At the r2SCAN+rVV10 level, SiMe3(NHSiMe3) adsorbed on Ru(0001), with a quarter layer of O in hcp hollows (2×2) (coverage 0.99 per nm², intact) shows a shortest bond length between an H atom of the adsorbate and an Ru atom of the surface of 2.03 Å, a largest Δr(C–H) upon adsorption of 0.027 Å and a largest Δr(Si–C) upon adsorption of 0.025 Å.

According to rev-vdW-DF2, AlHMe2 adsorbed on bare RuAl(110) (coverage 1.00 per nm², intact) (remark: partly dissociated, with a bond stretched by over 18%; at best metastable, as a reacted form is lower in r2SCAN+rVV10) has a shortest bond length between an H atom of the adsorbate and an Ru atom of the surface of 1.68 Å.